Computed values

LAK ΔSCF on r2SCAN geometries gives an O atom (of a hydroxyl; neighbours Zn at 1.86 Å (which has 3 O), Zn at 1.96 Å (5 O); H at 0.983 Å; 0.98 Å from the defect) at interstitial H (charge +1; as a hydroxyl; nearest metals Zn at 2.3 Å, Zn at 2.4 Å, Ga at 2.5 Å, Ga at 2.8 Å and In at 3.2 Å) in a-InGaZnO$_{4}$ model prepared by cooling at 270 K/ps (remark: a learned potential made the glass; without the cell's charged background, about 0.2 eV higher per unit of positive charge) a core-level O 1s binding-energy shift (relative to its element's mean in the defect-free film) of 1.31 eV.